The reaction Zr-O + CH3OH → Zr-OCH3 + H-O of one molecule with one Zr-O bond in amorphous ZrO2 network (pre-reaction complex at one 2.02 Å bond chosen for its low TS energy, attacked Zr coordinated by 6 O, leaving O by 3 Zr at 130° and 132° to that bond) was studied in r²SCAN+rVV10 (remark: a learned potential made the glass; other bonds change too), where its Bader charge on the attacked Zr atom equals 2.65 e, its q_Bader(leaving O) equals -1.33 e, its Bader charge on the O atom of the molecule equals -1.26 e and its Bader effective charge of the H atom that undergoes transfer equals 0.64 e.